DFT results

Crystal & Symmetry & Method & Result \\
\hline
Sc4NiCu2Ga & R-3m & r2SCAN & real part of the dielectric function at 633 nm 1.4; ε$_2$ at 633 nm 11 \\
Sn$_4$Te$_2$SeS & P2/m, #10 & r²SCAN+rVV10 & plasmonic FOM (−Re ε/Im ε) at 633 nm 0.04; solar energy absorption of an opaque layer 36 %; luminous transmittance T$_{lum}$ for a 10 nm thin film 10 %; width of the hyperbolic region 0.00 eV; interband ε$_2$ averaged over 800–2500 nm 27 \\
Sb$_6$O$_7$(SO$_4$)$_2$ & Ccc2, #37 & r²SCAN shifted to the HSE06 gap & static index of refraction (electronic only) 2.01; electronic dielectric constant 4.03; real part of the complex refractive index at 589 nm 2.06; long-wavelength birefringence 0.049; refractive-index anisotropy at 589 nm 0.055; reciprocal dispersive power 27 \\
BaSrCa$_2$Se$_4$ & P2/m, #10 & r²SCAN+rVV10 shifted to the HSE06 gap & threshold energy for direct absorption of 1 per micrometer 3.45 eV; calculated absorption threshold measured from the band-gap energy 0.64 eV; threshold energy for direct absorption of 10 per micrometer 3.63 eV; direct contribution to the absorption coefficient at 589 nm 0.00 per μm; ideal solar cell efficiency for a 0.5 μm thick absorber with direct absorption only 1.8 % \\
Pt6Zn5Ge & Immm & r2SCAN & maximum ρλ over the transport axes 19.0 ×10⁻¹⁶ Ω m² \\
La3Ga4Si2 & C2/m & r2SCAN & interband contribution to ε$_2$ at 0.5 eV 13; interband contribution to ε$_2$ at 0.75 eV 16; interband contribution to ε$_2$ at 1 eV 22; interband contribution to ε$_2$ at 1.25 eV 28; interband contribution to ε$_2$ at 1.5 eV 33; interband contribution to ε$_2$ at 2 eV 17 \\
Sc$_6$IrAu$_5$ & Cmmm, #65 & r2SCAN & electronic density of states N(E$_F$) with SO coupling 0.56 per eV per atom \\
C22H34Al2N2 & P-1 & r²SCAN+rVV10 & hole effective mass m$_h$* at 14° to the [1−10] axis 11 mₑ; hole effective mass m$_h$* at 24° to the [110] axis 18 mₑ; hole eff. mass (8° from ab-plane normal) 31 mₑ \\
Ca$_2$FeIr$_2$ & Immm, #71 & r2SCAN & average net Bader charge per Ca atom 1.35 e; average net Bader charge per Fe atom 0.17 e; average net Bader charge per Ir atom -1.44 e \\
CuMgSbSe$_3$ & P2$_1$/m, #11 & r2SCAN & volume 23.3 Å3/atom \\
La$_2$RhAgZn & P2$_1$/m, #11 & r2SCAN & 4d-projected electron count per Ag site in the occupied bands 9.8; barycentre of the filled part of the Ag 4d band referenced to the Fermi energy -5.19 eV; 3d-projected electron count per Zn site in the occupied bands 10; barycentre of the filled part of the Zn 3d band referenced to the Fermi energy -7.34 eV \\
HgPuH2Cl8 & P-1 & r²SCAN+rVV10 & conduction-band density-of-states effective mass 16 mₑ; 300 K effective density of conduction-band states N$_C$ 1.7e+21 per cm³; energy separation to the next conduction band of the same spin 0.29 eV; energy separation to the opposite-spin conduction band minimum 1.05 eV; hole effective mass 7.8 mₑ; m*$_{DOS}$,h 5.9 mₑ \\